DFT results

compound & symmetry & system & experiment & theory & remark & result \\
\hline
Cs2KLi3Se3O12 & Imm2 & - & - & HSE & - & computed band gap 6.05 eV \\
RuNiGaAl & Pmmm & - & - & r2SCAN+SOC & - & density of states within about 0.4 eV of the Fermi level 0.300 states/eV per atom \\
TaNbGe & Pnma & - & - & SevenNet-l3i5 (machine-learned potential) & - & volume 17.4 Å³ per atom \\
Cd5SSe4 & I-4m2 & - & - & r²SCAN & - & electron effective mass 0.10 electron masses \\
TiTaW2 & Imm2 & - & - & vdW-DF2 & - & bulk modulus 193 GPa \\
InAs & P42/mnm & - & - & r²SCAN & - & lattice constant a 7.452 Å; lattice constant c 4.327 Å \\
Ba2SrCaTi4O12 & I4mm & - & - & GGA-PBEsol & - & volume 12.1 Å³ per atom \\
VNbMo2O10 & P4mm & neutral O interstitial, 28-atom cell, from the pure elements & - & r²SCAN & - & formation energy -0.70 eV \\
InGaAs2 & Pmm2 & - & - & r²SCAN & - & lattice constant a 4.156 Å; lattice constant b 12.55 Å; lattice constant c 5.867 Å \\
HfPdSb & Pnma & - & - & HSE & - & computed band gap 0.00 eV \\
2H-WSe2 & - & Si dopant on a W site (SiW), 1-in-8 replacement & WSe2 (P63/mmc): band gap = 1.2 eV (n-type) & HSE06+D3(BJ) & - & computed widest gap near the Fermi level 0.624 eV; computed gap between filled and empty levels 0.000 eV \\
FePd2Au(110) surface & P4/mmm & film thickness 7.8 Å & - & r²SCAN & - & density of states within about 0.2 eV of the Fermi level 0.478 states/eV per atom; spin polarisation near the Fermi level -43.26 %; largest spin moment on one atom 3.564 μB \\
defect chalcopyrite HgAl2S4 & - & Zn dopant on an Al site (ZnAl) (site 2 of 2), 1-in-16 replacement & - & r²SCAN & - & substitution energy 2.84 eV \\
FrLuS2 & - & (11-20) film, about 8 Å thick (on the ordered crystal's own axes), with K for the outermost Fr & - & r²SCAN & - & ionization energy 4.72 eV \\
MgSc2Pt2(100) surface & P4/mbm & film thickness 3.7 Å & - & DFT-LDA & - & density of states within about 0.2 eV of the Fermi level 0.873 states/eV per atom \\
LiLa2FeO6 & R-3 & In dopant on a Fe site (InFe), 1-in-4 replacement & - & vdW-DF2 & not the ground state & net spin moment of the cell 7 μB; largest spin moment on one atom 2.284 μB \\
CaMg3 & P63/mmc & Hf dopant on a Ca site (HfCa), 1-in-12 replacement & - & SOGGA & - & substitution energy 1.15 eV \\
CaMo2Ge2C & P4/mmm & neutral Ca on the Mo site (CaMo), 24-atom supercell & - & N12 & - & density of states within about 0.4 eV of the Fermi level 0.478 states/eV per atom \\
Fe2Pt2PdNi & Cm & (010) surface, 3.8 Å film & - & HSE12 & - & work function 4.80 eV \\
K2CuIrH6 & P-3m1 & - & - & DFT-LDA & - & bulk modulus 31 GPa \\
YbSi3 & I4/mmm & neutral Yb-site vacancy (VYb) (12-fold site), 64-atom supercell & - & SG4 & doubtful & density of states within about 0.4 eV of the Fermi level 0.348 states/eV per atom \\
La2NiCuGe4 & C2 & Pb dopant on a Ge site (PbGe) (site 2 of 4), 1-in-16 replacement & - & r2SCAN+rVV10+SOC & doubtful: it includes the strain energy of another functional's geometry & substitution energy 0.92 eV \\
PdAsO4 & I41md & (110) surface, 6.9 Å film & - & r²SCAN & - & density of states within about 0.2 eV of the Fermi level 0.377 states/eV per atom \\
Ca2Cu2AsSb(11-20) surface & P-6m2 & film thickness 4.3 Å & - & GGA-PBEsol & - & computed smallest direct gap 0.931 eV \\
Zr4Co(110) surface & Ibam & film thickness 10.9 Å & - & EAM (force field) & - & surface energy 1.53 J/m² \\
Sr2AgGeSi2 & Fmmm & Ga dopant on a Si site (GaSi), 1-in-8 replacement & - & GGA-PBEsol & - & substitution energy 0.15 eV \\
Au3Sn2Bi(010) surface & P21/m & film thickness 8.4 Å & - & WC & - & density of states within about 0.2 eV of the Fermi level 0.420 states/eV per atom \\
Sc2Hf3N4 & P-3m1 & Pb dopant on a Hf site (PbHf) (3-fold site), 1-in-12 replacement & - & BEEF-vdW & doubtful: it includes the strain energy of another functional's geometry & substitution energy 3.32 eV \\
Ca2SCl2 & R-3m & Se substituting for S, 1 in 7 & - & vdW-DF-cx & - & substitution energy 0.55 eV \\
Ba2Mg3AlGe4 & P-4m2 & - & - & HSE & - & density of states within about 0.4 eV of the Fermi level 0.140 states/eV per atom \\
Cu4GaFe3S8 & C2 & - & - & GGA-PBEsol & not the ground state; doubtful: it relaxed to a cell whose proportions differ from the given one's by over 8% & density of states within about 0.4 eV of the Fermi level 0.710 states/eV per atom; spin polarisation near the Fermi level -22.52 %; largest spin moment on one atom 2.863 μB \\
MoWO6 & P4mm & V substituting for W, 1 in 4 & - & r²SCAN & doubtful & substitution energy 1.69 eV \\